Ti4C3Ge MAX phase: theory against experiment

### Lattice constant a
| source | value | notes |
|---|---|---|
| r2SCAN | 3.088 Å | calculated |
| measured | 3.1 Å | - |

### Lattice constant c
| source | value | notes |
|---|---|---|
| r2SCAN | 22.74 Å | calculated |
| measured | 22.85 Å | - |